First-principles data

We ran r2SCAN shifted to the HSE06 gap on orthorhombic Li2O2Pd (#71) and found that its n∞ is 2.12, its electronic part of the relative permittivity (εel) is 4.50, its refractive index at 589 nm is 2.20, its optical birefringence (λ → ∞) is 0.249, its birefringence value (Δn) at λ = 589 nm is 0.274 and its Abbe number Vd is 18.